Computed values

With r²SCAN, we obtain for BaAl4O7 (Pnma) a density of 3.66 g/cm³, an energy above competing phases of 40 meV/atom and a cohesive energy of 6.31 eV/atom.

Calculations on CsCu4Se3 (P4/mmm) with r²SCAN yield a net magnetic moment of 0.00 μB per atom.

With r²SCAN+U, we obtain for Ti3O3N2 (Cmcm) a formation energy of -2.50 eV per atom.

With r²SCAN, we obtain for the (113) facet of HfMoAl6 (P4/mmm) a work function of 4.20 eV.